Computed values

r2SCAN gives Sr₂SnO₄ in No. 64 (-1% biaxial strain in the (100) plane) (remark: without LO-TO splitting) a maximum zone-center phonon frequency (no LO-TO splitting) of 775 1/cm. PET-OMAD-S (machine-learned potential) gives AuInTe₂ in No. 115 (remark: without LO-TO splitting) a maximum zone-center phonon frequency (no LO-TO splitting) of 162 1/cm. r2SCAN+D4 gives LiAlSe₂ in No. 122 (remark: without LO-TO splitting) a maximum zone-center phonon frequency (no LO-TO splitting) of 387 1/cm. r2SCAN+D3(BJ) gives CaZn₂WO₆ in No. 146 (remark: without LO-TO splitting) a maximum zone-center phonon frequency (no LO-TO splitting) of 831 1/cm. GFN1-xTB (tight binding) gives ordered GaP₀.₅As₀.₅ in No. 156 (remark: without LO-TO splitting) a maximum zone-center phonon frequency (no LO-TO splitting) of 333 1/cm. PET-MAD-S 1.6 (machine-learned potential) gives In₄Al₂As₃Sb₃ in No. 156 (on the lattice of In4Ga2As3Sb3) (remark: without LO-TO splitting) a maximum zone-center phonon frequency (no LO-TO splitting) of 358 1/cm. r2SCAN gives Y₆InBiO₂ in No. 225 (-0.5% uniaxial strain along [110]) (remark: without LO-TO splitting) a maximum zone-center phonon frequency (no LO-TO splitting) of 365 1/cm. r2SCAN gives SrPd2SnP in I4mm (remark: without LO-TO splitting) a maximum zone-center phonon frequency (no LO-TO splitting) of 246 1/cm. Stillinger-Weber (force field) predicts that HgZn₂Te₃ in No. 156 (+1.2% shear strain between [1-100] and [11-20]) (remark: without LO-TO splitting) has a maximum zone-center phonon frequency (no LO-TO splitting) of 271 1/cm. r2SCAN predicts that ZnIn₂SiO₆ in No. 148 (remark: without LO-TO splitting) has a maximum zone-center phonon frequency (no LO-TO splitting) of 740 1/cm. MACE-MPA-0 (machine-learned potential) gives Ga₄BAs₅ in No. 160 (-1% uniaxial strain along [11-20]) (remark: without LO-TO splitting) a maximum zone-center phonon frequency (no LO-TO splitting) of 425 1/cm. PET-OMat-S (machine-learned potential) gives Mo₃Cu in No. 10 (remark: without LO-TO splitting) a maximum zone-center phonon frequency (no LO-TO splitting) of 226 1/cm.